r2SCAN+rVV10 predicts that BrScTe (Pmmn) has a Sc 3d orbital occupancy per atom of 1.6, a Te 5s orbital occupancy per atom of 1.8, an occupied Te 5s band center relative to the valence band maximum of -10.90 eV, a Te 5p orbital occupancy per atom of 4.6, an occupied Te 5p band center relative to the valence band maximum of -2.41 eV and a Br 4p orbital occupancy per atom of 5.4.
DFT-r2SCAN predicts that Ca₄GeSb (C2/c) has a plasma frequency ω_p of 2.06 eV, a Fermi-surface rms average of v_F of 4.85 ×10⁵ m/s, a figure of merit ρ_0λ of 66.4 ×10⁻¹⁶ Ω m², a ħω_p,min of 0.47 eV, a maximum Drude plasma frequency of 3.47 eV and a ρλ along the most favorable axis of 24.9 ×10⁻¹⁶ Ω m².
r2SCAN+U gives Ca₂CoO₄ (P2₁/c) a Co 3d orbital occupancy per atom of 6.7, an occupied Co 3d band center relative to the valence band maximum of -5.02 eV, an O 2p orbital occupancy per atom of 5.2 and an occupied O 2p band center relative to the valence band maximum of -1.99 eV.
DFT-r2SCAN predicts that C₃Nb₄P (P6₃/mmc) has a nearest-neighbour Nb–C distance of 2.21 Å and a nearest-neighbour Nb–P distance of 2.56 Å.
r2SCAN+rVV10 gives Mo₃S₆Se₂Ta (Pmm2) an average volume per atom of 19.0 Å³ per atom.
r2SCAN+rVV10 gives K₄NaPa₃S₈ (R3̄m) an average volume per atom of 26.2 Å³ per atom.
r2SCAN+rVV10 gives cerium ditelluride (Immm) a magnetic moment of 0.00 Bohr magnetons per atom.
r2SCAN+rVV10 gives C₈H₁₆Cl₂N₄O₂ (P2₁) a mean atoms-in-molecules (AIM) charge on C of 0.42 e, a mean atoms-in-molecules (AIM) charge on H of 0.20 e, a mean atoms-in-molecules (AIM) charge on O of -1.13 e, a mean atoms-in-molecules (AIM) charge on N of -0.68 e and a mean atoms-in-molecules (AIM) charge on Cl of -0.76 e.